Computed values

At the HSE06@PBE level, c-BP (-3% [110] uniaxial strain, lateral dimensions fixed) shows a computed electronic band gap of 1.67 eV. Measurements on unstrained BP (zinc blende, F-43m) find a band gap of 2.0 eV.